First-principles data

According to r²SCAN, an In atom (with a share of the trapped electrons; neighbours O at 2.15, 2.23, 2.23 and 2.38 Å; nearest metal Ga at 2.70 Å; 1.59 Å from the defect) at an O vacancy with one H 2.5 Å away (charge -1; as H on metal; the missing O was bonded to 2 In, 1 Ga and 1 Zn; the metals nearest to the vacant site are In at 1.6 Å, Ga at 1.7 Å, Zn at 2.3 Å, In at 2.6 Å and In at 3.5 Å) in amorphous In-Ga-Zn oxide (In:Ga:Zn = 2:3:1) (remark: not checked against measurements; a learned potential made the glass; metals trap two of the electrons, and in HSE06 such forms are almost never as stable as charge +1; without the cell's charged background, about 0.2 eV higher per unit of positive charge; with the core hole its sign may differ) has an In 1s binding energy shift in the initial-state approximation, relative to the In mean in the pristine film of 0.41 eV and an initial-state In 1s core-level shift (CLS) from the same atom's binding energy in the pristine structure of 0.25 eV.

According to r²SCAN, an In atom (bonded to 6 O; 2.91 Å from the defect) at interstitial H (charge +1; as a hydroxyl; nearest metals Zn at 2.4 Å, Zn at 2.4 Å, Zn at 2.4 Å, Zn at 2.6 Å and In at 2.7 Å) in amorphous 1:1:4 indium-gallium-zinc oxide (remark: not checked against measurements; a learned potential made the glass; includes a lasting rearrangement of the glass; without the cell's charged background, about 0.2 eV higher per unit of positive charge; with the core hole its sign may differ) has an In 1s binding energy shift in the initial-state approximation, relative to the In mean in the pristine film of -0.13 eV and an initial-state In 1s core-level shift (CLS) from the same atom's binding energy in the pristine structure of 0.07 eV.

According to r²SCAN, an In atom (bonded to 6 O; 2.81 Å from the defect) at interstitial H (charge +1; as a hydroxyl; nearest metals Ga at 2.5 Å, In at 2.6 Å, Ga at 2.6 Å, In at 2.7 Å and In at 2.8 Å) in amorphous 3:2:1 indium-gallium-zinc oxide (remark: not checked against measurements; a learned potential made the glass; without the cell's charged background, about 0.2 eV higher per unit of positive charge; with the core hole its sign may differ) has an In 1s binding energy shift in the initial-state approximation, relative to the In mean in the pristine film of -0.30 eV and an initial-state In 1s core-level shift (CLS) from the same atom's binding energy in the pristine structure of 0.10 eV.

At the r²SCAN level, an In atom (bonded to 6 O; 3.90 Å from the defect) at an O vacancy (charge +2; the missing O was bonded to 1 In and 2 Zn; nearest metals In at 2.2 Å, Zn at 2.3 Å, Zn at 2.5 Å, In at 3.2 Å and In at 3.7 Å) in amorphous indium zinc oxide with an atomic In:Zn ratio of 5:1 (remark: not checked against measurements; a learned potential made the glass; without the cell's charged background, about 0.2 eV higher per unit of positive charge; with the core hole its sign may differ) shows an In 1s binding energy shift in the initial-state approximation, relative to the In mean in the pristine film of -0.17 eV and an initial-state In 1s core-level shift (CLS) from the same atom's binding energy in the pristine structure of 0.04 eV.

According to r²SCAN, an In atom (bonded to 5 O; 3.86 Å from the defect) at an O vacancy holding two H (charge 0; as two H on metals; the missing O was bonded to 4 In; nearest metals In at 2.1 Å, In at 2.2 Å, In at 2.5 Å, In at 2.5 Å and Ga at 3.6 Å) in amorphous 3:1:2 indium-gallium-zinc oxide (remark: not checked against measurements; a learned potential made the glass; with the core hole its sign may differ) has an In 1s binding energy shift in the initial-state approximation, relative to the In mean in the pristine film of 0.17 eV and an initial-state In 1s core-level shift (CLS) from the same atom's binding energy in the pristine structure of 0.18 eV.

According to r²SCAN, an In atom (with a share of the trapped electrons; neighbours O at 2.12, 2.19 and 2.29 Å; nearest metal Zn at 2.90 Å; 3.8 Å from the defect) at interstitial H (charge -1; as a hydroxyl; nearest metals Zn at 2.3 Å, Zn at 2.5 Å, In at 2.8 Å, Zn at 3.3 Å and In at 3.3 Å) in amorphous indium zinc oxide with an atomic In:Zn ratio of 1:1 (remark: not checked against measurements; a learned potential made the glass; it may ionize in a larger cell; metals trap two of the electrons, and in HSE06 such forms are almost never as stable as charge +1; without the cell's charged background, about 0.2 eV higher per unit of positive charge; with the core hole its sign may differ) has an In 1s binding energy shift in the initial-state approximation, relative to the In mean in the pristine film of 0.20 eV and an initial-state In 1s core-level shift (CLS) from the same atom's binding energy in the pristine structure of -0.24 eV.

According to r²SCAN, an In atom (bonded to 6 O; to 5 O without the defect; 3.59 Å from the defect) at an O vacancy holding one H (charge +1; as H on metal; the missing O was bonded to 4 In; nearest metals In at 1.9 Å, In at 2.3 Å, In at 2.6 Å, In at 2.8 Å and In at 3.3 Å) in amorphous indium gallium oxide with an atomic In:Ga ratio of 3:1 (remark: not checked against measurements; a learned potential made the glass; without the cell's charged background, about 0.2 eV higher per unit of positive charge; with the core hole its sign may differ) has an In 1s binding energy shift in the initial-state approximation, relative to the In mean in the pristine film of -0.09 eV and an initial-state In 1s core-level shift (CLS) from the same atom's binding energy in the pristine structure of -0.19 eV.

According to r²SCAN, an In atom (bonded to 6 O; 3.38 Å from the defect) (the higher in shift of 2 such) at an O vacancy (charge 0; the missing O was bonded to 2 In and 1 Ga; nearest metals In at 1.7 Å, Ga at 1.9 Å, In at 2.4 Å, In at 3.4 Å and In at 3.4 Å) in amorphous indium gallium oxide with an atomic In:Ga ratio of 2:1 (remark: not checked against measurements; a learned potential made the glass; it may ionize in a larger cell; with the core hole its sign may differ) has an In 1s binding energy shift in the initial-state approximation, relative to the In mean in the pristine film of -0.21 eV and an initial-state In 1s core-level shift (CLS) from the same atom's binding energy in the pristine structure of 0.07 eV.

According to r²SCAN, an In atom (bonded to 4 O; 3.87 Å from the defect) at an O vacancy with one H 2.4 Å away (charge -1; as H on metal; the missing O was bonded to 2 In and 2 Zn; the metals nearest to the vacant site are In at 1.8 Å, Zn at 2.2 Å, In at 2.4 Å, Zn at 2.4 Å and Zn at 3.5 Å) in amorphous In-Zn oxide (In:Zn = 1:2) (remark: not checked against measurements; a learned potential made the glass; it may ionize in a larger cell; metals trap two of the electrons, and in HSE06 such forms are almost never as stable as charge +1; without the cell's charged background, about 0.2 eV higher per unit of positive charge; with the core hole its sign may differ) has an In 1s binding energy shift in the initial-state approximation, relative to the In mean in the pristine film of 0.44 eV and an initial-state In 1s core-level shift (CLS) from the same atom's binding energy in the pristine structure of 0.00 eV.

According to r²SCAN, an In atom (bonded to 5 O; to 4 O without the defect; 2.64 Å from the defect) at interstitial H (charge +1; as a hydroxyl; nearest metals In at 2.6 Å, In at 2.7 Å, In at 3.1 Å, In at 3.3 Å and In at 3.4 Å) in amorphous In2O3 (remark: not checked against measurements; a learned potential made the glass; includes a lasting rearrangement of the glass; without the cell's charged background, about 0.2 eV higher per unit of positive charge; with the core hole its sign may differ) has an In 1s binding energy shift in the initial-state approximation, relative to the In mean in the pristine film of 0.15 eV and an initial-state In 1s core-level shift (CLS) from the same atom's binding energy in the pristine structure of 0.09 eV.

According to r²SCAN, an In atom (bonded to 6 O; to 5 O without the defect; 3.15 Å from the defect) at interstitial H (charge -1; as a hydroxyl; nearest metals Zn at 2.3 Å, In at 2.4 Å, In at 2.5 Å, In at 3.0 Å and In at 3.2 Å) in amorphous 3:1:1 indium-gallium-zinc oxide (remark: not checked against measurements; a learned potential made the glass; it may ionize in a larger cell; metals trap two of the electrons, and in HSE06 such forms are almost never as stable as charge +1; without the cell's charged background, about 0.2 eV higher per unit of positive charge; with the core hole its sign may differ) has an In 1s binding energy shift in the initial-state approximation, relative to the In mean in the pristine film of -0.16 eV and an initial-state In 1s core-level shift (CLS) from the same atom's binding energy in the pristine structure of -0.06 eV.

At the r²SCAN level, an In atom (bonded to 6 O; 3.88 Å from the defect) at an O vacancy (charge +2; the missing O was bonded to 1 In and 2 Ga; nearest metals Ga at 2.2 Å, Ga at 2.3 Å, In at 2.5 Å, Ga at 2.8 Å and Ga at 3.6 Å) in amorphous In-Ga oxide (In:Ga = 1:1) (remark: not checked against measurements; a learned potential made the glass; without the cell's charged background, about 0.2 eV higher per unit of positive charge; with the core hole its sign may differ) shows an In 1s binding energy shift in the initial-state approximation, relative to the In mean in the pristine film of 0.34 eV and an initial-state In 1s core-level shift (CLS) from the same atom's binding energy in the pristine structure of 0.36 eV.

According to r²SCAN, an In atom (bonded to 6 O; 3.86 Å from the defect) at interstitial H (charge -1; as a hydroxyl; nearest metals In at 2.4 Å, In at 2.5 Å, In at 2.6 Å, Zn at 2.6 Å and In at 2.9 Å) in amorphous indium zinc oxide with an atomic In:Zn ratio of 2:1 (remark: not checked against measurements; a learned potential made the glass; the structure isn't a minimum in HSE06; it may ionize in a larger cell; metals trap two of the electrons, and in HSE06 such forms are almost never as stable as charge +1; includes a lasting rearrangement of the glass; without the cell's charged background, about 0.2 eV higher per unit of positive charge; with the core hole its sign may differ) has an In 1s binding energy shift in the initial-state approximation, relative to the In mean in the pristine film of 0.24 eV and an initial-state In 1s core-level shift (CLS) from the same atom's binding energy in the pristine structure of -0.12 eV.

According to r²SCAN, an In atom (bonded to 5 O; 3.81 Å from the defect) at an O vacancy (charge 0; the missing O was bonded to 2 In and 2 Ga; nearest metals Ga at 1.8 Å, In at 1.9 Å, Ga at 2.4 Å, In at 2.6 Å and Ga at 3.4 Å) in low-density amorphous InGaZnO4 (5.53 g/cm³) (remark: not checked against measurements; a learned potential made the glass; with the core hole its sign may differ) has an In 1s binding energy shift in the initial-state approximation, relative to the In mean in the pristine film of 0.00 eV and an initial-state In 1s core-level shift (CLS) from the same atom's binding energy in the pristine structure of 0.04 eV.